Simulation summary

tetragonal ScAgTe2 (P-421m), (001) surface plane, 13.7 Å film
functional: HSE
ionization potential (IP): 5.5 eV

InNbO4 (P2/c), (001) surface, 7.7 Å film
functional: r²SCAN
ionization potential (IP): 6.8 eV

HgGaSbTe (R3m), (11-20) surface, 11.1 Å film
functional: GGA-PBEsol
ionization potential (IP): 4.7 eV

CdInPSe, thin (11-20)-oriented layer, about 8 Å thick (on the ordered crystal's own axes), with As for the outermost P
functional: r²SCAN
ionization potential (IP): 5.6 eV

tetragonal ordered Ga0.2Al0.8As (I-4m2), (100) surface plane, 6.0 Å film
functional: r2SCAN+D4
ionization potential (IP): 5.5 eV

monoclinic ordered In0.75Ga0.25Te0.25Se0.75 (Pm), nanosheet, 2 layers
functional: rev-vdW-DF2
remark: doubtful
ionization potential (IP): 5.4 eV

ordered PtS0.5Te1.5, nanosheet
functional: sX-LDA
ionization potential (IP): 5.1 eV

NaInSi2O6 clinopyroxene, (001) surface plane, 7.7 Å film
functional: HSE
ionization potential (IP): 6.6 eV